According to HSE06 on r2SCAN geometries, a Ga atom (bonded to 4 O; to 5 O without the defect; 2.14 Å from the defect) at an O vacancy (charge 0; the missing O was bonded to 2 In and 1 Ga; nearest metals In at 1.5 Å, In at 2.0 Å, Ga at 2.1 Å, Ga at 3.2 Å and Zn at 3.4 Å) in amorphous In-Ga-Zn oxide (In:Ga:Zn = 2:1:2) (remark: such values missed their lab check; a learned potential made the glass) has a quadrupole coupling C_Q of ⁷¹Ga of 19.6 MHz.